Calculated properties

Calculations on Ga$_{7}$N$_{3}$As$_{4}$ [R3m, rhombohedral] (at 8 GPa) with DFT (PBEsol) yield a density of states within about 0.4 eV of the Fermi energy of 0.088 states/eV per atom.
With optB88-vdW, we obtain for ZrPtS$_{4}$ [P2/m, monoclinic] (+1% uniaxial strain along [001], other dimensions held) (remark: doubtful) a harmonic mean of the directional hole effective masses of 0.992 m0.